Simulation summary

- FeNa₃F₆ (space group P2₁/c), Hᵢ⁰, 40-atom host supercell: r²SCAN+rVV10 net spin moment of the cell 19 μB, largest spin moment on one atom 4.115 μB